Calculated properties

MgCuAs (space group P4/nmm) by rMS-RPBEl → electronic DOS in a window of about ±0.4 eV centered on the Fermi energy 0.069 states/eV per atom
Zr2Te4SeS (space group Pm) by r2SCAN+D3(BJ) → electronic DOS in a window of about ±0.4 eV centered on the Fermi energy 0.170 states/eV per atom, Γ-point frequency of the computational cell's topmost phonon branch 328.1 cm⁻¹, energy relative to the composition-weighted average of ZrTe2S and ZrTe2Se in their P21/m forms 0.635 meV atom⁻¹